crystal & symmetry & case & theory & remark & result & observed \\
\hline
3R-GaSe & - & - & PBE+D3 & - & hole effective mass (harmonic mean over directions) 0.216 mₑ & GaSe (phase not stated): hole mass 0.5 m_e (density-of-states, approximate value, p-type, Hall constant) \\
Al2O6ScY & P-3m1 & - & GLLB-SC & - & hole effective mass (harmonic mean over directions) 1.473 mₑ & - \\
GeO2Zn & C2/m & - & LDA & - & hole effective mass (harmonic mean over directions) 0.849 mₑ & - \\
GeIn2O7Sn & Cm & - & WC & doubtful & hole effective mass (harmonic mean over directions) 2.296 mₑ & - \\
InAl2N3 & Immm & on the lattice of GaAl2N3 & r2SCAN & - & hole effective mass (harmonic mean over directions) 0.692 mₑ & - \\
SnGeN2 & Ima2 & -0.75% biaxial strain in the (001) plane & GLLB-SC & - & hole effective mass (harmonic mean over directions) 0.637 mₑ & - \\
ordered In0.5Al0.5YN2 & P3m1 & (0001) in-plane biaxial strain of +0.5% & PBEsol & doubtful & hole effective mass (harmonic mean over directions) 1.868 mₑ & - \\
Ce2SrPbO6 & R3 & -2% biaxial strain in the (11-20) plane & PBEsol & - & hole effective mass (harmonic mean over directions) 3.237 mₑ; strain energy Es 6.078 meV per atom; direction-averaged in-plane stress σip (positive for tension) -2.850 GPa & - \\
Al4GaN6Sc & P3m1 & - & PBEsol & - & hole effective mass (harmonic mean over directions) 0.867 mₑ & - \\
MgTiO3 & R-3 & on the lattice of MnTiO3 & PBE & doubtful & hole effective mass (harmonic mean over directions) 2.456 mₑ & - \\
kappa-Al2O3 & - & - & r²SCAN+D3(BJ)-ATM & doubtful & hole effective mass (harmonic mean over directions) 4.933 mₑ & - \\
GaIn5Se6 & - & 2D form & GLLB-SC & doubtful & hole effective mass (harmonic mean over directions) 4.348 mₑ & - \\
ordered SnGe0.5Si1.5N4 & Pm & -1.2% [001] uniaxial strain & PBE & doubtful & hole effective mass (harmonic mean over directions) 1.990 mₑ & - \\
In2O3 & Pnma & - & PBE & doubtful: the gap is so narrow that the bands may be inverted & hole effective mass (harmonic mean over directions) 3.629 mₑ & - \\
S8Sn3Zr & - & 2D form & PBE & - & hole effective mass (harmonic mean over directions) 0.380 mₑ & - \\
ordered BeI1.25Br0.75 & P1 & (001) in-plane biaxial strain of -1.5% & GLLB-SC & doubtful & hole effective mass (harmonic mean over directions) 1.148 mₑ & - \\
I-AuBr & I41/amd & sheared by +3.6% between the [001] and [100] axes & PBE+D3(BJ) & - & hole effective mass (harmonic mean over directions) 0.413 mₑ; strain energy Es 0.042 meV per atom; shear component of the stress tensor 0.017 GPa & - \\
alpha-AlNaO2 & - & under biaxial strain of +2.4% in the (0001) plane, other dimensions fixed & PBEsol & doubtful & hole effective mass (harmonic mean over directions) 2.126 mₑ & - \\
ordered Cd0.75Zn0.25S0.75Se0.25 & Pm & +2.25% [010] uniaxial strain & LDA & - & hole effective mass (harmonic mean over directions) 0.337 mₑ; strain energy Es 1.825 meV per atom; uniaxial normal stress (compression negative) 1.116 GPa & - \\
ordered Cs0.5Rb0.5GeBr3 & Pm & - & r2SCAN & - & hole effective mass (harmonic mean over directions) 2.985 mₑ & - \\
δ-I3PbRb & - & - & PBE & doubtful & hole effective mass (harmonic mean over directions) 1.021 mₑ & - \\
ordered ZnS0.6Se0.4 & R3m & - & PBEsol & - & hole effective mass (harmonic mean over directions) 0.349 mₑ & - \\
ordered K0.5Li0.5TaO3 & R3 & - & PBE & doubtful & hole effective mass (harmonic mean over directions) 1.802 mₑ & - \\
B3SbAs2 & Imm2 & - & GLLB-SC & - & hole effective mass (harmonic mean over directions) 0.233 mₑ & - \\